Relaxed structures from a DFT study of an adatom of Al on free-standing monolayer GaTe

They can include metastable forms and reference structures, such as a clean host or a free molecule. Learned potentials proposed many of the starting structures, and made any amorphous part.

A slab (AlGa72Te72, net moment 1 μB), relaxed in HSE06:
145
Lattice="24.5458 0 0 -12.2729 21.2573 0 0 0 21" pbc="T T F"
Te 0.003 2.365 7.015
Te 4.104 2.358 7.01
Te 8.182 2.362 7.021
Te 12.273 2.362 7.022
Te 16.351 2.358 7.011
Te 20.451 2.365 7.012
Te -2.046 5.921 7.018
Te 2.049 5.918 7.01
Te 6.137 5.905 7.027
Te 10.228 5.906 7.022
Te 14.318 5.905 7.027
Te 18.406 5.918 7.011
Te -4.094 9.45 7.02
Te 0.002 9.45 7.02
Te 4.091 9.448 7.021
Te 8.183 9.447 7.022
Te 12.272 9.447 7.022
Te 16.364 9.448 7.021
Te -6.136 12.991 7.026
Te -2.046 12.993 7.025
Te 2.045 12.991 7.027
Te 6.136 12.99 7.021
Te 10.227 12.989 7.026
Te 14.319 12.99 7.021
Te -8.181 16.53 7.02
Te -4.089 16.532 7.025
Te -0.002 16.533 7.025
Te 4.09 16.53 7.02
Te 8.172 16.524 7.01
Te 12.283 16.524 7.009
Te -10.212 20.068 7.014
Te -6.133 20.078 7.02
Te -2.045 20.076 7.027
Te 2.042 20.078 7.021
Te 6.121 20.068 7.016
Te 10.226 20.073 7.016
Ga -2.048 3.552 8.245
Ga -12.263 21.253 8.24
Ga 8.172 21.255 8.243
Ga 4.099 0.003 8.271
Ga 8.182 0.002 8.276
Ga 12.273 0.002 8.276
Ga 16.355 0.004 8.272
Ga 6.139 3.542 8.274
Ga 10.228 3.543 8.277
Ga 14.316 3.542 8.275
Ga 18.398 3.55 8.266
Ga 2.057 3.55 8.264
Ga 0.007 7.091 8.272
Ga 4.091 7.089 8.274
Ga 8.185 7.087 8.276
Ga 12.271 7.087 8.277
Ga 16.364 7.088 8.274
Ga 20.447 7.091 8.273
Ga -6.138 10.628 8.276
Ga -2.046 10.628 8.276
Ga 2.047 10.628 8.276
Ga 6.137 10.628 8.276
Ga 10.227 10.625 8.276
Ga 14.318 10.628 8.276
Ga -8.183 14.17 8.276
Ga -4.09 14.172 8.278
Ga -0.001 14.172 8.278
Ga 4.092 14.17 8.276
Ga 8.18 14.169 8.273
Ga 12.275 14.169 8.273
Ga -6.136 17.715 8.276
Ga -2.046 17.714 8.278
Ga 2.045 17.715 8.276
Ga 6.135 17.706 8.271
Ga 10.227 17.7 8.263
Ga 14.32 17.706 8.27
Ga 4.106 0.004 10.725
Ga 8.183 0.002 10.729
Ga 12.272 0.002 10.73
Ga 16.349 0.005 10.726
Ga 6.143 3.544 10.727
Ga 10.228 3.542 10.731
Ga 14.314 3.544 10.727
Ga -2.048 3.575 10.698
Ga 2.088 3.566 10.733
Ga 18.375 3.563 10.737
Ga 0.011 7.095 10.726
Ga 4.095 7.09 10.727
Ga 8.185 7.087 10.729
Ga 12.27 7.087 10.729
Ga 16.36 7.089 10.727
Ga 20.443 7.096 10.726
Ga -6.139 10.628 10.729
Ga -2.046 10.629 10.731
Ga 2.047 10.629 10.729
Ga 6.136 10.629 10.731
Ga 10.227 10.624 10.729
Ga 14.319 10.628 10.731
Ga -8.183 14.169 10.729
Ga -4.09 14.172 10.731
Ga -0.001 14.172 10.731
Ga 4.092 14.17 10.729
Ga 8.18 14.165 10.726
Ga 12.275 14.165 10.726
Ga -6.136 17.714 10.731
Ga -2.046 17.714 10.731
Ga 2.045 17.714 10.731
Ga 6.133 17.699 10.725
Ga 10.228 17.661 10.731
Ga 14.322 17.699 10.724
Ga -12.241 21.24 10.693
Ga 8.151 21.243 10.696
Te -0.031 2.343 11.964
Te 20.491 2.34 11.976
Te 4.111 2.357 11.993
Te 8.181 2.363 11.983
Te 12.275 2.363 11.984
Te 16.345 2.358 11.994
Te -2.045 5.915 11.972
Te 2.052 5.923 11.994
Te 6.138 5.906 11.978
Te 10.227 5.906 11.983
Te 14.317 5.906 11.979
Te 18.403 5.922 11.994
Te -4.095 9.449 11.985
Te 0.004 9.448 11.985
Te 4.091 9.446 11.983
Te 8.183 9.447 11.983
Te 12.272 9.447 11.983
Te 16.364 9.446 11.983
Te -6.137 12.99 11.98
Te -2.046 12.992 11.984
Te 2.046 12.99 11.981
Te 6.138 12.991 11.983
Te 10.228 12.988 11.978
Te 14.317 12.991 11.983
Te -8.183 16.529 11.984
Te -4.09 16.533 11.984
Te -0.001 16.533 11.984
Te 4.092 16.53 11.985
Te 8.169 16.518 11.993
Te 12.287 16.517 11.993
Te -10.218 20.07 11.971
Te -6.133 20.079 11.985
Te -2.046 20.077 11.981
Te 2.042 20.079 11.985
Te 6.127 20.071 11.972
Te 10.228 20.11 11.957
Al 22.523 1.155 13.991

A slab (AlGa72Te72, net moment 1 μB), relaxed in HSE06:
145
Lattice="24.5458 0 0 -12.2729 21.2573 0 0 0 21" pbc="T T F"
Te 0 2.38 7.038
Te 4.101 2.382 7.002
Te 8.187 2.363 7.041
Te 12.273 2.364 7.034
Te 16.359 2.363 7.04
Te 20.444 2.383 6.999
Te -2.05 5.904 7.043
Te 2.05 5.903 7.046
Te 6.137 5.909 7.042
Te 10.23 5.907 7.04
Te 14.315 5.907 7.039
Te 18.408 5.91 7.041
Te 12.273 9.45 7.048
Te 8.183 9.452 7.045
Te 16.363 9.452 7.044
Te -6.137 12.988 7.047
Te -2.043 12.986 7.05
Te 6.138 12.988 7.048
Te 14.322 12.99 7.05
Te -4.089 16.532 7.042
Te 0.001 16.53 7.048
Te 4.09 16.532 7.043
Te 12.272 16.53 7.035
Te -10.211 20.066 7.034
Te -6.116 20.072 7.019
Te -2.043 20.074 7.036
Te 2.044 20.074 7.037
Te 6.116 20.072 7.018
Te 10.211 20.066 7.034
Te -4.09 9.446 7.053
Te 0 9.442 7.052
Te 4.091 9.446 7.054
Te 2.044 12.986 7.05
Te 10.225 12.99 7.05
Te -8.177 16.528 7.055
Te 8.178 16.529 7.057
Ga 0 -0.001 8.211
Ga 4.117 0.022 8.267
Ga 8.189 -0.001 8.288
Ga 12.273 0.002 8.292
Ga 16.358 -0.001 8.287
Ga 20.428 0.023 8.267
Ga 2.065 3.54 8.292
Ga 6.138 3.545 8.285
Ga 10.233 3.545 8.292
Ga 14.313 3.546 8.291
Ga 18.407 3.545 8.283
Ga 22.479 3.541 8.29
Ga -0.001 7.077 8.305
Ga 4.093 7.082 8.301
Ga 8.186 7.088 8.297
Ga 12.273 7.085 8.296
Ga 16.36 7.088 8.296
Ga 20.453 7.083 8.299
Ga -2.043 10.625 8.304
Ga 2.043 10.625 8.305
Ga 6.139 10.627 8.303
Ga 10.227 10.627 8.301
Ga 14.32 10.627 8.301
Ga 18.408 10.627 8.302
Ga -8.178 14.163 8.304
Ga -4.09 14.17 8.301
Ga 0 14.168 8.302
Ga 4.091 14.171 8.302
Ga 8.18 14.163 8.305
Ga 12.273 14.169 8.306
Ga -6.127 17.722 8.292
Ga -2.045 17.716 8.296
Ga 2.046 17.716 8.296
Ga 6.128 17.723 8.293
Ga 10.231 17.708 8.289
Ga 14.316 17.706 8.287
Ga -0.001 0.012 10.655
Ga 4.144 0.042 10.736
Ga 8.193 -0.001 10.741
Ga 12.273 0.001 10.748
Ga 16.354 0 10.741
Ga 20.405 0.041 10.736
Ga 6.149 3.542 10.74
Ga 10.236 3.545 10.745
Ga 14.31 3.545 10.744
Ga 18.398 3.542 10.738
Ga 12.273 7.084 10.748
Ga 10.243 17.646 10.746
Ga 14.305 17.643 10.744
Ga -6.125 17.722 10.745
Ga -2.044 17.717 10.749
Ga 2.045 17.717 10.749
Ga 6.126 17.723 10.746
Ga 2.078 3.545 10.753
Ga 22.468 3.546 10.752
Ga -0.001 7.078 10.763
Ga 4.094 7.079 10.754
Ga 8.186 7.087 10.752
Ga 16.36 7.088 10.751
Ga 20.453 7.08 10.752
Ga -6.137 10.626 10.756
Ga -2.043 10.625 10.757
Ga 2.043 10.625 10.758
Ga 6.138 10.626 10.756
Ga 10.227 10.625 10.754
Ga 14.32 10.624 10.753
Ga -8.176 14.158 10.757
Ga -4.089 14.171 10.757
Ga 0 14.169 10.755
Ga 4.09 14.172 10.757
Ga 8.178 14.158 10.758
Ga 12.274 14.165 10.767
Te 0.001 2.323 12
Te 4.112 2.383 12.026
Te 8.191 2.361 11.992
Te 12.273 2.364 12.005
Te 16.356 2.361 11.991
Te 20.434 2.383 12.024
Te -2.053 5.897 12.016
Te 2.053 5.896 12.015
Te 6.14 5.898 12
Te 10.232 5.903 12.003
Te 14.314 5.904 12.003
Te 18.406 5.898 11.998
Te -4.091 9.441 12.004
Te 0 9.445 12.014
Te 4.091 9.441 12.005
Te 8.184 9.449 12.01
Te 12.273 9.445 12.004
Te 16.362 9.449 12.009
Te -6.134 12.986 12.014
Te -2.043 12.988 12.009
Te 2.044 12.988 12.01
Te 6.136 12.987 12.014
Te 10.223 12.983 12.013
Te 14.325 12.982 12.012
Te -8.172 16.531 12
Te -4.09 16.539 12.006
Te 0 16.534 12.001
Te 4.091 16.539 12.006
Te 8.174 16.533 12
Te -10.246 20.061 11.952
Te -6.117 20.078 12.007
Te -2.046 20.078 12.003
Te 2.047 20.078 12.002
Te 6.118 20.08 12.008
Te 10.249 20.061 11.958
Te 12.273 16.525 12.052
Al 12.286 20.864 14.001

A slab (AlGa72Te72, charge -1, net moment 2 μB), relaxed in r2SCAN+rVV10:
145
Lattice="24.3866 0 0 -12.1933 21.1194 0 0 0 21" pbc="T T F"
Te 4.082 2.356 7.027
Te 20.307 2.357 7.026
Te 12.194 16.408 7.027
Te 8.133 2.343 7.083
Te 12.195 2.347 7.071
Te 16.255 2.343 7.083
Te 0.001 2.36 7.085
Te -2.038 5.874 7.075
Te 2.04 5.873 7.076
Te 6.097 5.871 7.084
Te 10.166 5.869 7.081
Te 14.223 5.869 7.081
Te 18.292 5.872 7.084
Te -4.064 9.384 7.084
Te 0.001 9.38 7.081
Te 4.066 9.384 7.084
Te 8.131 9.386 7.071
Te 12.194 9.382 7.08
Te 16.258 9.386 7.071
Te -6.098 12.907 7.085
Te -2.029 12.908 7.091
Te 2.031 12.908 7.091
Te 6.101 12.907 7.085
Te 10.157 12.905 7.084
Te 14.231 12.905 7.084
Te -8.126 16.416 7.074
Te -4.068 16.429 7.081
Te 0.001 16.424 7.091
Te 4.071 16.429 7.081
Te 8.128 16.416 7.075
Te -10.148 19.94 7.086
Te -6.086 19.949 7.075
Te -2.033 19.948 7.085
Te 2.035 19.948 7.085
Te 6.088 19.949 7.075
Te 10.15 19.94 7.086
Ga 0 0.001 8.272
Ga 4.079 0.028 8.33
Ga 8.131 0 8.342
Ga 12.194 0.005 8.344
Ga 16.258 0 8.342
Ga 20.309 0.028 8.33
Ga 2.063 3.518 8.331
Ga 6.092 3.517 8.333
Ga 10.168 3.52 8.34
Ga 14.221 3.52 8.341
Ga 18.296 3.517 8.334
Ga 22.325 3.518 8.331
Ga -4.064 7.041 8.343
Ga 0.001 7.032 8.344
Ga 4.066 7.041 8.342
Ga 8.133 7.045 8.34
Ga 12.194 7.04 8.341
Ga 16.256 7.045 8.341
Ga -2.029 10.555 8.346
Ga 2.031 10.555 8.346
Ga 6.103 10.557 8.344
Ga 10.16 10.555 8.341
Ga 14.229 10.555 8.341
Ga 18.286 10.557 8.344
Ga -8.128 14.079 8.343
Ga -4.066 14.084 8.346
Ga 0.001 14.08 8.35
Ga 4.069 14.084 8.347
Ga 8.13 14.079 8.343
Ga 12.194 14.086 8.334
Ga -6.103 17.603 8.343
Ga -2.036 17.6 8.346
Ga 2.039 17.6 8.347
Ga 6.105 17.604 8.344
Ga 10.179 17.575 8.33
Ga 14.21 17.574 8.329
Ga 0 0.002 10.693
Ga 4.101 0.045 10.774
Ga 8.132 0.001 10.769
Ga 12.195 0.004 10.776
Ga 16.258 0.001 10.769
Ga 20.29 0.044 10.774
Ga 2.087 3.527 10.775
Ga 6.094 3.517 10.768
Ga 10.169 3.52 10.771
Ga 14.22 3.52 10.771
Ga 18.295 3.517 10.768
Ga 22.301 3.527 10.775
Ga -4.065 7.041 10.77
Ga 0.001 7.037 10.777
Ga 4.067 7.041 10.769
Ga 8.134 7.045 10.771
Ga 12.194 7.04 10.768
Ga 16.255 7.046 10.771
Ga -2.029 10.556 10.777
Ga 2.031 10.555 10.777
Ga 6.101 10.557 10.776
Ga 10.159 10.553 10.771
Ga 14.23 10.553 10.771
Ga 18.288 10.557 10.776
Ga -8.127 14.078 10.77
Ga -4.065 14.084 10.777
Ga 0.001 14.079 10.776
Ga 4.068 14.084 10.777
Ga 8.13 14.078 10.77
Ga 12.195 14.084 10.769
Ga 10.183 17.547 10.774
Ga 14.205 17.545 10.773
Ga -6.098 17.601 10.776
Ga -2.036 17.599 10.777
Ga 2.038 17.599 10.778
Ga 6.1 17.601 10.777
Te 0.001 2.323 12.029
Te 8.133 2.346 12.024
Te 12.194 2.349 12.043
Te 16.256 2.346 12.024
Te -2.04 5.872 12.041
Te 2.043 5.873 12.041
Te 6.099 5.868 12.023
Te 10.168 5.869 12.03
Te 14.221 5.869 12.03
Te 18.29 5.869 12.023
Te -4.065 9.379 12.034
Te 0.001 9.383 12.044
Te 4.067 9.379 12.034
Te 8.133 9.384 12.043
Te 12.194 9.38 12.03
Te 16.257 9.385 12.044
Te -6.102 12.908 12.033
Te -2.03 12.907 12.034
Te 2.032 12.907 12.034
Te 6.105 12.909 12.034
Te 10.161 12.904 12.024
Te 14.228 12.904 12.024
Te -8.128 16.415 12.041
Te -4.067 16.428 12.044
Te 0.001 16.424 12.035
Te 4.069 16.428 12.044
Te 8.13 16.415 12.041
Te -10.179 19.956 12.023
Te -6.086 19.951 12.04
Te -2.036 19.95 12.033
Te 2.039 19.951 12.033
Te 6.089 19.952 12.041
Te 10.183 19.957 12.027
Te 4.087 2.359 12.084
Te 20.302 2.358 12.084
Te 12.194 16.401 12.085
Al -12.183 21.109 13.974

A slab (AlGa72Te72, charge -1), relaxed in r2SCAN+rVV10:
145
Lattice="24.3866 0 0 -12.1933 21.1194 0 0 0 21" pbc="T T F"
Te 4.075 2.383 6.995
Te 12.193 2.357 7.04
Te 20.311 2.383 6.993
Te 14.219 5.871 7.049
Te -4.065 16.431 7.049
Te 4.065 16.432 7.049
Te 12.193 16.436 7.043
Te -6.067 19.941 7.016
Te -2.035 19.946 7.043
Te 2.035 19.946 7.044
Te 6.067 19.941 7.015
Te 0 2.358 7.087
Te 8.132 2.35 7.063
Te 16.255 2.351 7.063
Te -2.041 5.859 7.055
Te 2.041 5.858 7.056
Te 6.093 5.874 7.054
Te 10.168 5.871 7.05
Te 18.294 5.874 7.054
Te -4.062 9.385 7.077
Te 0 9.379 7.067
Te 4.063 9.385 7.077
Te 8.131 9.398 7.053
Te 12.193 9.393 7.07
Te 16.256 9.399 7.052
Te -6.103 12.905 7.055
Te -2.026 12.901 7.063
Te 2.027 12.901 7.063
Te 6.103 12.905 7.056
Te 10.153 12.908 7.059
Te 14.234 12.908 7.059
Te -8.126 16.426 7.085
Te 0 16.424 7.068
Te 8.127 16.426 7.086
Te -10.154 19.94 7.066
Te 10.153 19.94 7.065
Ga 4.1 0.035 8.287
Ga 12.193 0.005 8.309
Ga 20.286 0.036 8.287
Ga 2.063 3.516 8.326
Ga 6.088 3.524 8.304
Ga 10.17 3.526 8.312
Ga 14.216 3.526 8.311
Ga 18.299 3.524 8.303
Ga 22.323 3.516 8.325
Ga -4.062 7.032 8.322
Ga 0 7.021 8.331
Ga 4.062 7.032 8.323
Ga 8.131 7.046 8.316
Ga 12.194 7.039 8.316
Ga 16.255 7.046 8.316
Ga -2.024 10.557 8.327
Ga 2.025 10.558 8.327
Ga 6.102 10.563 8.323
Ga 10.157 10.567 8.321
Ga 14.23 10.567 8.32
Ga 18.285 10.563 8.323
Ga -4.066 14.083 8.319
Ga 0 14.075 8.323
Ga 4.066 14.083 8.32
Ga 8.127 14.071 8.327
Ga 12.193 14.088 8.329
Ga 16.26 14.071 8.327
Ga -6.084 17.619 8.313
Ga -2.037 17.606 8.313
Ga 2.038 17.606 8.313
Ga 6.085 17.619 8.313
Ga 10.172 17.596 8.324
Ga 14.215 17.595 8.324
Ga -4.061 21.116 8.305
Ga 4.062 21.116 8.304
Ga 12.193 21.113 8.272
Ga 0 0.009 10.694
Ga 4.103 0.044 10.742
Ga 12.193 0.004 10.745
Ga 20.285 0.042 10.742
Ga 6.093 3.513 10.735
Ga 10.173 3.525 10.739
Ga 14.214 3.525 10.739
Ga 18.294 3.513 10.734
Ga 4.062 7.028 10.75
Ga 12.194 7.038 10.743
Ga 16.256 7.045 10.75
Ga 20.325 7.028 10.749
Ga 10.16 10.567 10.748
Ga 14.228 10.566 10.748
Ga 0 14.077 10.75
Ga -6.082 17.617 10.741
Ga -2.036 17.608 10.742
Ga 2.037 17.608 10.742
Ga 6.083 17.618 10.741
Ga -4.061 21.116 10.733
Ga 4.062 21.116 10.732
Ga 2.059 3.52 10.764
Ga 22.328 3.52 10.763
Ga 0 7.03 10.77
Ga 8.131 7.045 10.75
Ga -6.1 10.563 10.751
Ga -2.025 10.559 10.755
Ga 2.025 10.559 10.755
Ga 6.1 10.563 10.752
Ga -4.064 14.084 10.755
Ga 4.064 14.084 10.755
Ga 8.124 14.066 10.754
Ga 12.194 14.105 10.774
Ga 16.263 14.065 10.754
Ga 10.186 17.539 10.758
Ga 14.202 17.538 10.757
Te 0 2.31 12.026
Te 8.137 2.346 11.981
Te 16.251 2.347 11.98
Te 4.083 2.378 12.05
Te 12.193 2.356 12.013
Te 20.304 2.378 12.049
Te -2.047 5.859 12.032
Te 2.046 5.859 12.032
Te 6.096 5.855 12
Te 10.17 5.866 12.008
Te 14.217 5.867 12.008
Te 18.291 5.855 11.999
Te -4.064 9.381 11.998
Te 0 9.392 12.026
Te 4.065 9.381 11.998
Te 8.134 9.398 12.015
Te 12.194 9.386 11.997
Te 16.253 9.398 12.015
Te -6.098 12.903 12.021
Te -2.026 12.905 12.015
Te 2.026 12.905 12.015
Te 6.099 12.903 12.021
Te 10.153 12.903 12.019
Te 14.234 12.902 12.019
Te -8.115 16.425 11.994
Te -4.063 16.44 12.012
Te 0 16.431 11.992
Te 4.063 16.44 12.013
Te 8.116 16.425 11.994
Te -10.181 19.92 11.996
Te -6.071 19.95 12.019
Te 10.182 19.92 11.999
Te -2.04 19.952 12.005
Te 2.041 19.952 12.004
Te 6.072 19.95 12.019
Te 12.193 16.441 12.097
Al 12.198 20.604 14.007

A slab (AlGa72Te72, charge -1), relaxed in HSE06:
145
Lattice="24.5458 0 0 -12.2729 21.2573 0 0 0 21" pbc="T T F"
Te 4.099 2.399 6.985
Te 8.184 2.363 7.048
Te 12.273 2.37 7.027
Te 16.362 2.363 7.049
Te 20.445 2.399 6.986
Te -2.054 5.892 7.046
Te 2.053 5.892 7.047
Te 6.131 5.908 7.042
Te 10.233 5.907 7.037
Te 14.312 5.907 7.037
Te 18.414 5.907 7.042
Te 8.182 9.457 7.041
Te 16.362 9.456 7.04
Te -6.141 12.986 7.041
Te -2.04 12.982 7.05
Te 6.142 12.987 7.044
Te 10.218 12.989 7.044
Te 14.327 12.989 7.044
Te -4.091 16.536 7.036
Te 4.092 16.537 7.038
Te 12.272 16.541 7.03
Te -10.222 20.066 7.048
Te -6.105 20.068 7.003
Te -2.048 20.075 7.029
Te 2.049 20.075 7.031
Te 6.106 20.068 7.004
Te 10.221 20.067 7.046
Te 0 2.369 7.076
Te -4.088 9.442 7.063
Te 0 9.437 7.056
Te 4.088 9.443 7.064
Te 12.272 9.452 7.054
Te 2.04 12.982 7.05
Te -8.178 16.53 7.069
Te 0.001 16.529 7.054
Te 8.179 16.532 7.073
Ga 12.272 21.244 8.25
Ga 4.124 0.031 8.273
Ga 12.273 0.002 8.288
Ga 20.423 0.031 8.276
Ga 2.073 3.535 8.31
Ga 6.127 3.543 8.284
Ga 10.235 3.546 8.29
Ga 14.311 3.546 8.29
Ga 18.418 3.542 8.285
Ga 22.471 3.535 8.311
Ga -0.001 7.064 8.314
Ga 4.088 7.074 8.304
Ga 8.183 7.089 8.295
Ga 12.273 7.083 8.294
Ga 16.363 7.088 8.295
Ga 20.457 7.073 8.303
Ga -2.039 10.623 8.307
Ga 2.038 10.624 8.308
Ga 6.14 10.63 8.302
Ga 10.223 10.633 8.299
Ga 14.322 10.632 8.298
Ga 18.405 10.629 8.301
Ga -4.092 14.172 8.298
Ga 0 14.166 8.302
Ga 4.092 14.173 8.3
Ga 8.18 14.161 8.307
Ga 12.273 14.177 8.307
Ga 16.366 14.159 8.305
Ga -6.124 17.732 8.292
Ga -2.05 17.719 8.291
Ga 2.051 17.719 8.293
Ga 6.125 17.734 8.294
Ga 10.238 17.713 8.302
Ga 14.309 17.71 8.299
Ga -4.089 21.251 8.284
Ga 4.09 21.251 8.285
Ga 12.273 -0.001 10.749
Ga 6.133 3.532 10.74
Ga 10.238 3.545 10.743
Ga 14.308 3.545 10.743
Ga 18.414 3.532 10.74
Ga 12.273 7.082 10.746
Ga -6.121 17.732 10.745
Ga -2.049 17.721 10.746
Ga 2.05 17.722 10.747
Ga 6.122 17.733 10.749
Ga -12.272 21.254 10.698
Ga -4.089 21.251 10.736
Ga 4.09 21.251 10.738
Ga 4.123 0.037 10.761
Ga 20.429 0.034 10.766
Ga 2.073 3.537 10.775
Ga 22.473 3.537 10.777
Ga -0.001 7.071 10.779
Ga 4.088 7.071 10.757
Ga 8.182 7.088 10.755
Ga 16.364 7.088 10.755
Ga 20.458 7.07 10.756
Ga -2.04 10.625 10.76
Ga 2.039 10.625 10.76
Ga 6.139 10.629 10.757
Ga 10.225 10.632 10.751
Ga 14.321 10.631 10.75
Ga 18.407 10.628 10.755
Ga -4.091 14.174 10.758
Ga 0 14.167 10.754
Ga 4.09 14.175 10.76
Ga 8.177 14.155 10.759
Ga 12.274 14.189 10.779
Ga 16.371 14.154 10.757
Ga 10.252 17.649 10.762
Ga 14.298 17.645 10.759
Te 0.002 2.309 12.027
Te 8.19 2.359 11.979
Te 12.273 2.369 12.007
Te 16.356 2.36 11.98
Te -2.062 5.894 12.034
Te 2.061 5.893 12.032
Te 6.135 5.89 11.998
Te 10.236 5.902 12.003
Te 14.309 5.902 12.003
Te 18.41 5.89 11.998
Te -4.091 9.439 11.996
Te 4.091 9.44 11.997
Te 12.273 9.445 11.993
Te 0 9.452 12.023
Te 8.186 9.456 12.011
Te 16.359 9.456 12.01
Te -6.138 12.983 12.017
Te -2.04 12.987 12.011
Te 2.039 12.987 12.012
Te 6.138 12.984 12.018
Te 10.218 12.981 12.016
Te 14.33 12.98 12.015
Te -8.165 16.527 11.991
Te -4.09 16.545 12.008
Te 0 16.537 11.99
Te 4.089 16.545 12.01
Te 8.168 16.529 11.992
Te -10.26 20.034 12.002
Te 10.269 20.034 12.011
Te -6.104 20.075 12.021
Te -2.054 20.08 12
Te 2.054 20.08 12.001
Te 6.104 20.076 12.024
Te 4.113 2.397 12.054
Te 20.433 2.397 12.056
Te 12.274 16.541 12.089
Al 12.291 20.768 14.015

A slab (AlGa72Te72, charge -2, net moment 1 μB), relaxed in r2SCAN+rVV10:
145
Lattice="24.3866 0 0 -12.1933 21.1194 0 0 0 21" pbc="T T F"
Te 16.141 2.313 6.918
Te 18.278 5.955 6.93
Te 20.284 2.428 7.035
Te 14.212 5.895 7.032
Te 4.034 2.347 7.117
Te 8.086 2.364 7.058
Te 12.119 2.35 7.051
Te 2.031 5.891 7.111
Te 6.093 5.892 7.093
Te 10.131 5.894 7.059
Te -4.047 9.397 7.095
Te 0.01 9.404 7.145
Te 4.072 9.436 7.124
Te 8.12 9.436 7.13
Te 12.182 9.439 7.083
Te 16.245 9.407 7.106
Te -6.087 12.907 7.1
Te -2.034 12.899 7.124
Te 2.06 12.946 7.138
Te 14.211 12.924 7.13
Te -8.137 16.441 7.137
Te -4.071 16.42 7.129
Te 0 16.437 7.114
Te -10.159 19.944 7.104
Te -6.129 19.941 7.111
Te -2.058 19.935 7.076
Te 1.999 19.942 7.094
Te -2.003 5.821 7.222
Te 6.099 12.961 7.15
Te 10.162 12.966 7.151
Te 4.092 16.494 7.177
Te 8.142 16.502 7.171
Te 12.189 16.466 7.162
Te 6.139 20.061 7.226
Te -0.072 2.396 7.264
Te 10.083 20.019 7.358
Ga 18.126 3.602 8.177
Ga 8.11 0.015 8.34
Ga 12.158 0.007 8.327
Ga 6.078 3.539 8.345
Ga 10.112 3.544 8.312
Ga 14.192 3.524 8.253
Ga 16.275 7.021 8.299
Ga 20.291 7.029 8.338
Ga 12.184 7.066 8.312
Ga 0.047 0.011 8.429
Ga 4.042 -0.001 8.384
Ga 16.206 0.058 8.367
Ga 2.029 3.557 8.385
Ga 0.019 7.056 8.408
Ga 4.066 7.071 8.372
Ga 8.124 7.067 8.35
Ga -6.087 10.557 8.354
Ga -2.04 10.558 8.389
Ga 2.042 10.598 8.394
Ga 6.093 10.612 8.392
Ga 10.168 10.605 8.377
Ga 14.22 10.569 8.368
Ga -8.12 14.078 8.382
Ga -4.067 14.068 8.379
Ga -0.004 14.091 8.388
Ga 4.075 14.14 8.414
Ga 12.204 14.115 8.411
Ga 8.128 14.152 8.423
Ga -10.159 17.624 8.415
Ga -6.1 17.603 8.38
Ga -2.034 17.608 8.368
Ga 2.012 17.628 8.39
Ga 6.124 17.708 8.431
Ga 22.193 3.483 8.54
Ga 10.173 17.612 8.495
Ga 20.282 0.229 8.631
Ga 18.172 3.164 10.556
Ga 10.116 3.544 10.736
Ga 14.149 3.534 10.685
Ga 16.353 6.887 10.729
Ga 12.195 7.068 10.747
Ga 8.108 0.014 10.776
Ga 12.129 0.007 10.756
Ga 16.111 0.037 10.813
Ga 19.554 1.087 10.825
Ga 6.117 3.541 10.774
Ga 2.16 3.569 10.801
Ga 20.3 6.951 10.773
Ga 0.039 7.05 10.828
Ga 4.082 7.078 10.811
Ga 8.137 7.066 10.778
Ga -2.048 10.524 10.816
Ga 14.257 10.504 10.793
Ga 18.306 10.524 10.784
Ga 2.048 10.606 10.825
Ga 6.099 10.614 10.819
Ga 10.175 10.6 10.807
Ga -8.108 14.055 10.818
Ga -4.066 14.053 10.808
Ga -0.01 14.077 10.824
Ga 12.236 14.067 10.842
Ga 4.084 14.161 10.843
Ga -6.087 17.594 10.805
Ga -2.032 17.603 10.798
Ga 2.007 17.62 10.817
Ga -12.128 21.084 10.846
Ga -8.136 21.107 10.819
Ga 8.13 14.163 10.861
Ga -10.135 17.607 10.853
Ga 10.254 17.559 10.921
Ga 6.157 17.78 10.855
Ga 22.312 3.437 11.019
Te 10.047 20.015 11.796
Te 18.347 5.561 11.922
Te 0.15 2.376 12.047
Te 8.128 2.372 12.038
Te 12.131 2.372 11.973
Te 16.087 2.394 12.025
Te 6.124 5.882 12.049
Te 10.164 5.877 12.015
Te 14.226 5.86 11.969
Te -4.08 9.32 12.049
Te 16.297 9.268 11.993
Te 8.135 9.412 12.044
Te -4.058 16.411 12.05
Te -2.066 19.953 12.046
Te 4.132 2.349 12.065
Te -1.997 5.898 12.068
Te 2.071 5.888 12.099
Te 0.019 9.41 12.072
Te 4.082 9.43 12.082
Te 12.198 9.397 12.053
Te 14.259 12.841 12.073
Te -6.078 12.862 12.072
Te -2.048 12.874 12.074
Te 6.096 12.948 12.099
Te 10.175 12.936 12.089
Te 2.056 12.951 12.09
Te -8.094 16.413 12.079
Te -0.015 16.433 12.079
Te 4.092 16.532 12.069
Te 8.137 16.508 12.148
Te -6.095 19.94 12.058
Te 1.912 19.951 12.07
Te 6.037 20.167 12.064
Te 12.277 16.377 12.152
Te -10.111 19.932 12.154
Te 20.87 2.193 12.867
Al 22.911 0.521 14.082
